## Y₃O₄Cl [Cmcm], S substitutional on O (S_O) (site 1 of 3), 1 of 16 replaced
DFT (LDA) results
remark: doubtful: it includes the strain energy of another functional's geometry
energy of substitution: 3.2 eV

## Sr2MgIn2 [P4/mbm], (100) surface, 11.9 Å film
hybrid DFT (HSE06) results
work function φ: 2.5 eV

## Mn₃Co₂O₈ [C2/m], neutral Mn vacancy (V_Mn) (site 1 of 2), vs. pure elements, 26 atoms/cell
DFT-PBEsol results
remark: doubtful
formation enthalpy: 3.9 eV

## Ni₂ZrSi, (10-10) film, thickness: approx. 10 Å, indexing: ordered cell, substitution: Ru for outermost Ni
DFT-PBEsol results
average nearest-neighbor distance: 2.417 Å
out-of-plane distance between the outermost atoms: 9.144 Å
shortest interatomic distance between a substituted site and the remainder of the film: 2.363 Å

## SnGe(001) [Pmma], slab thickness 18.5 Å, H-passivated
PET-OMat-S (machine-learned potential) results
surface energy γ relative to the bulk crystal and gas-phase H₂: 0.682 J m-2

## CdCa₂I₆ [P-31m]
TASK results
directional harmonic mean hole mass ⟨1/m_h*⟩⁻¹: 1.071 m_e

## stannite Cu2ZnGeS4 [I-42m], W substituting for Cu, 1 in 8
DFT (r2SCAN) results
remark: doubtful: a missing or small moment may come from starting with too little spin, or none
theoretical HOMO-LUMO gap: 0.000 eV

## AlCu₅AgPt(11-20) [R3m], 4.2 Å thick layer
DFT (r2SCAN) results
E_surf: 1.4 J m-2